DFT results

C2/c LuNbO4(110) on P213 FeSi(100) by r²SCAN+rVV10 -> work per unit area to separate the interface into two free surfaces 1.43 J m-2, smallest cross-interface atomic separation 1.93 Å, interface dipole Δ -1.25 eV
P4_2/m PdS(101) covered by Fm-3m K2O(110) by r²SCAN+rVV10 -> work per unit area to separate the interface into two free surfaces 1.33 J m-2, smallest cross-interface atomic separation 2.00 Å, interface dipole Δ -2.89 eV
Pm-3m K3OI(110) covered by Cmc2_1 Si2N2O(110) by r²SCAN+rVV10 -> work per unit area to separate the interface into two free surfaces 1.47 J m-2, smallest cross-interface atomic separation 1.58 Å, interface dipole Δ 3.47 eV
I-4 ZnAl2Te4(100) covered by F-43m BeTe(110) by r²SCAN+rVV10 -> work per unit area to separate the interface into two free surfaces 0.11 J m-2, smallest cross-interface atomic separation 3.82 Å, interface dipole Δ -0.01 eV